Simulation summary

Formula & Space group & Case & Method & Remark & Result & experimental value \\
\hline
Cu1 Pt7 & Fm-3m, No. 225 & Hf_Pt (next to 12 Pt), 1 in 28 & BLYP & - & density of states N(E) averaged over approximately EF ± 0.4 eV 1.049 states/eV per atom & - \\
S3 Se3 Ta1 W2 & Cm, No. 8 & 2D form, 3 layers & rVV10 & - & cleaving energy 0.52 J/m^2 & - \\
Na2 Pt1 S2 & Cmc21, No. 36 & (100) face, 5.3 Å film & r2SCAN & - & average nearest-neighbour interatomic distance 2.485 Å; separation of the film's two opposite outermost atomic planes 4.034 Å; minimum atomic pair distance r_min 2.237 Å & - \\
CuSnSb & P3m1 & (11-20) surface, 8.1 Å film & PBEsol & - & density of states N(E) averaged over approximately EF ± 0.2 eV 0.633 states/eV per atom & - \\
ordered Ga0.875Al0.125Sb & Amm2, No. 38 & Si_Ga (site 3 of 4), 1 in 14 & r²SCAN+SOC & doubtful: it includes the strain energy of another functional's geometry & substitutional energy 1.34 eV & - \\
LiNbO3-type ZnTiO3 & - & Na_Zn, 1 in 8 & r2SCAN & - & calculated largest gap near EF 3.310 eV; calculated electronic gap between occupied and empty levels 0.000 eV & undoped ZnTiO3 (R-3): band gap = 3.1 eV \\
Hf1 Ni1 Y1 & P4/nmm, No. 129 & - & r2SCAN & - & density of states N(E) averaged over approximately EF ± 0.2 eV 0.939 states/eV per atom & - \\
Co3 Ni1 & Pmmn, No. 59 & (100) face, 11.9 Å film & EAM (force field) & - & surface energy γ 2.66 J/m^2 & - \\
anti-ThCr2Si2-type La2BiO2 & - & Li_Bi, 1 in 5 & PBEsol & - & density of states N(E) averaged over approximately EF ± 0.4 eV 0.179 states/eV per atom & - \\
Ge2 Mn1 Ni1 Sr1 & I-4m2, No. 119 & - & PBEsol & - & density of states N(E) averaged over approximately EF ± 0.2 eV 0.658 states/eV per atom; spin polarisation in the vicinity of the Fermi level 10.53 %; G_Hill 43.54 GPa; aggregate Young's modulus Y (VRH) 109.2 GPa; elastic stiffness coefficient c11 144.3 GPa; elastic stiffness coefficient c12 23.09 GPa & - \\
AlB2-type YB2 & - & Ta_Y, 1 in 8 & mBEEF & - & substitutional energy -0.35 eV & - \\
O8 Si1 Ti3 & Cm, No. 8 & neutral V_O (site 3 of 8), 36-atom cell, from the pure elements & r²SCAN+rVV10 & doubtful: it includes the strain energy of another functional's geometry & defect formation energy 6.19 eV & - \\
N1 O2 Ti6 & P-31m, No. 162 & (11-20) face, 5.1 Å film & r2SCAN & - & surface energy γ 2.72 J/m^2 & - \\
C8 Si5 Ti3 & P3m1, No. 156 & P_C (site 2 of 8), 3.12% P & r2SCAN & - & length of lattice vector a 3.184 Å; lattice parameter c 21.09 Å; ⟨d⟩ from the doped site to its 4 NNs 2.234 Å; volume change per atom 1.858 % & - \\
Al2 As1 In3 N4 & Cm, No. 8 & - & HSE06 & - & density of states N(E) averaged over approximately EF ± 0.4 eV 0.049 states/eV per atom & - \\
TaIrGe & F-43m & (110) surface, 8.4 Å film & r²SCAN+D3(BJ) & - & work function φ 4.43 eV & - \\